Calculated properties

Al6P5N (P31m), O substituting for P (site 1 of 2), 1 in 15 by DFT (PBEsol) → substitution energy E_sub -2.20 eV
HfTi2NbN4 (P3m1), Bi_{Ti} (site 1 of 2), substitution level 1/8 by DFT (PBE) → substitution energy E_sub 8.10 eV
Sc2Se2Te, Bi_{Te} in a sheet, substitution level 1/7 by PET-OMat-S (machine-learned potential) → substitution energy E_sub 1.81 eV
In3Ga2AlP6 (P3m1), Si_{Ga} (site 1 of 2), substitution level 1/6 by MACE-MPA-0+D3(BJ) (machine-learned potential) → substitution energy E_sub 0.93 eV
Al2Cu (Immm), Ga substituting for Al, 1 in 18 by PET-MAD-S 1.6 (machine-learned potential) → substitution energy E_sub 0.15 eV
LiF2H (R-3m), O substituting for F, 1 in 16 by DFT (PBE) (remark: doubtful) → substitution energy E_sub 4.10 eV
ScTiN2 (P4/mmm), Al_{Sc}, substitution level 1/8 by SevenNet-l3i5 (machine-learned potential) → substitution energy E_sub 1.69 eV
Au2PbP2 (Cmcm), S_{P}, substitution level 1/12 by PET-OMat-S (machine-learned potential) → substitution energy E_sub 0.98 eV
In3Ga3P2As4 (Pm), S_{P} (next to 1 Ga and 3 In), substitution level 1/4 by DFT (PBEsol) (remark: doubtful) → substitution energy E_sub -0.14 eV
BaAg2SnS4 (I222), Bi_{Sn}, substitution level 1/4 by SevenNet-0 (machine-learned potential) → substitution energy E_sub 0.88 eV
pyrochlore lanthanum dititanate, Nb_{Ti}, substitution level 1/8 by DFT (r2SCAN) (remark: doubtful: it includes the strain energy of another functional's geometry) → substitution energy E_sub 1.66 eV
PbCdSSe (R3m), In_{Pb}, substitution level 1/7 by PET-MAD-S 1.6 (machine-learned potential) → substitution energy E_sub 0.62 eV
In2Al2P3As (Pm), Te substituting for As, 1 in 4 by MACE-MPA-0+D3(BJ) (machine-learned potential) → substitution energy E_sub 0.30 eV
Ba2ZrRuO6 (P4/mmm), Ca substituting for Ba, 1 in 8 by DFT (r2SCAN) → substitution energy E_sub 0.70 eV
Li5Al4 (P-3m1), Pb_{Al} (next to 4 Al and 10 Li), substitution level 1/16 by DFT (PBE) (remark: doubtful: it includes the strain energy of another functional's geometry) → substitution energy E_sub 0.43 eV
corundum-type In2O3 (R-3c), Pb substituting for In, 1 in 12 by DFT (PBE) → substitution energy E_sub 1.94 eV
CdMg3SeTe3 (Pmm2), In_{Mg} (next to 1 Se and 3 Te), substitution level 1/12 by MACE-MPA-0 (machine-learned potential) → substitution energy E_sub 1.75 eV
NbSSe (P-6m2), Bi_{Nb} (next to 6 S), substitution level 1/8 by PET-OMAD-S (machine-learned potential) (remark: doubtful: it includes the strain energy of another functional's geometry) → substitution energy E_sub 4.28 eV
fcc ruthenium, Pt_{Ru}, substitution level 1/27 by MACE-MPA-0 (machine-learned potential) → substitution energy E_sub -0.27 eV
PdPtTe2 (R3m), P_{Te} (next to 3 Pd), substitution level 1/14 by PBE+D3(BJ) → substitution energy E_sub 0.70 eV
WVS2Te2 (P-6m2), In_{V}, substitution level 1/4 by MACE-MPA-0 (machine-learned potential) (remark: doubtful: it includes the strain energy of another functional's geometry) → substitution energy E_sub 2.12 eV
SrAg4SbBi (R3m), Cd_{Ag} (next to 9 Ag, 1 Bi, 3 Sb and 1 Sr), substitution level 1/16 by DFT (PBEsol) → substitution energy E_sub 0.16 eV
Ti2SiGe (P2/m), Ga_{Ge}, 1 in every 6, with +1.5% equibiaxial strain parallel to (001) in the ordered crystal's frame by PET-OMAD-S (machine-learned potential) → substitution energy E_sub 0.01 eV
Hf3ZrO8 (Pmm2), In_{Hf} (site 2 of 2), substitution level 1/6 by MACE-MPA-0 (machine-learned potential) → substitution energy E_sub 7.62 eV
TaNbC2 (P1), Ti_{Nb} (site 2 of 3), substitution level 1/6 by PET-MAD-S 1.6 (machine-learned potential) → substitution energy E_sub -0.95 eV
In2PSb (P3m1), Te_{Sb}, substitution level 1/9 by PET-OMat-S (machine-learned potential) → substitution energy E_sub -0.56 eV
cubic perovskite BaRuO3 (Pm-3m), Pb substituting for Ba, 1 in 7 by DFT (PBEsol) (remark: doubtful) → substitution energy E_sub 4.39 eV
CdPtF6 (R-3), Sn substituting for Pt, 1 in 4 by DFT (PBE) → substitution energy E_sub -5.56 eV
Sn2S2SeTe (P1), As substituting for S (site 4 of 4), 1 in 8 by r²SCAN+D3(BJ) → substitution energy E_sub 1.68 eV
K3GaO3 (C2/m), Sr_{K} (6-fold site), substitution level 1/12 by DFT (r2SCAN) (remark: doubtful: it includes the strain energy of another functional's geometry) → substitution energy E_sub 0.03 eV
Zr2Ti2CN3 (R-3m), H substituting for N (next to 3 Ti and 3 Zr), 1 in 12 by DFT (PBEsol) → substitution energy E_sub 2.21 eV
NbPbS2 (P63/mmc), Te substituting for S, 1 in 16 by SevenNet-0 (machine-learned potential) → substitution energy E_sub 1.10 eV